Calculated properties

Task: estimate the PBE result for HgCd in #187.
Answer: theoretical band gap 0.0 eV

Q: What does PBE+D3(BJ) give for In₄Se₃S in #8 ((100) biaxial strain, ε = +3%)?
A: The ΔE vs. the undeformed cell is 11.17 meV atom⁻¹ and the avg. in-plane stress (+ = tension) is 2.002 GPa.

Task: estimate the PBE result for Al₃Ir in #12.
Answer: theoretical band gap 0.0 eV

Task: estimate the PBEsol result for Ti₂CdNiO₆ in #146 (keeping the NiZnTi₂O₆ lattice) (remark: doubtful).
Answer: average electron effective mass 4.06 mₑ